With DFT-r2SCAN, we obtain for LuP2O2N3 (P21/c) an E_f of -1.80 eV/atom.

Calculations on N2H8ThW6S20Br14 (P-1) with HSE06+D3 yield an E_f of -0.57 eV/atom.